According to PBE, ordered Al0.75In0.25As (P-43m, cubic) (remark: without LO-TO splitting) has a highest optical phonon frequency at Γ of 351 cm⁻¹.